phonons alone in r2SCAN, at 300 K predicts that TiV2B4 (space group Immm) has a mean free path of conduction electrons at 300 K with the r2SCAN meta-GGA of 22.2 nm.

hybrid DFT (HSE06) predicts that monoclinic Bi1 Hf2 O7 Y1 (space group No. 9) has a calculated minimum direct band gap of 5.08 eV.

DFT (r2SCAN) gives GaO (space group Imm2) a volumetric mass density of 4.65 g/cm3, an energy above the lowest-energy combination of other phases of 37 meV atom⁻¹ and an atomization energy per atom of 4.57 eV/atom.

r2SCAN+rVV10, for the best-conducting or the mean polarisation gives ZrNbS4 (space group P-3m1) (remark: above a zero of ε1 at 0.96 eV that is too damped to count) a lowest plasmon energy for the most conductive or the average polarisation of 8.59 eV.

DFT (r2SCAN) predicts that cubic Ge1 Nb6 Sb1 (space group No. 200) has a ΔH_f of -0.33 eV/atom.

DFT (PBEsol) predicts that tetragonal Bi2 La4 Sb1(101) (space group No. 122) has a specific surface energy of 0.92 J/m².

DFT (r2SCAN) gives rhombohedral Be1 O3 Pd1 (space group No. 167) a volumetric mass density of 5.92 g/cm3, an energy above the lowest-energy combination of other phases of 137 meV atom⁻¹ and an atomization energy per atom of 4.61 eV/atom.

r2SCAN+rVV10 gives orthorhombic Hf1 Nb1 O4(100) (space group No. 65) a specific surface energy of 1.09 J/m².